{"formula": "In2Pd3", "sg": "P-3m1, trigonal", "xc": "GGA-PBEsol", "formation energy from the elements [eV per atom]": -0.4}
{"formula": "Al6NiIrAg4", "sg": "P4mm, tetragonal", "xc": "SevenNet-l3i5 (machine-learned potential)", "lowest zone-center optical phonon frequency (negative if imaginary) [cm-1]": 17.17}
{"formula": "Ni5Ba6S15", "sg": "R32, rhombohedral", "xc": "r²SCAN", "atomic volume [Å^3/atom]": 23}
{"formula": "SnGe4SiN8", "sg": "Pm, monoclinic", "case": "+3.6% shear strain between [100] and [010]", "xc": "r²SCAN", "remark": "doubtful", "mh* (harmonic average over directions) [m₀]": 1.838}